DFT results

Calculations on hydrogen substituting for oxygen (H_O) in polar orthorhombic zirconium oxide (at the 4a Wyckoff position with 3 Zr + 1 O neighbours, average distance 2.23 Å) with DD-RSH-CAM (remark: the carriers may be the host's own; a further charge may be stable; this method missed its lab check) yield a most positive stable charge of 1 e and a lowest stable charge state of -1 e.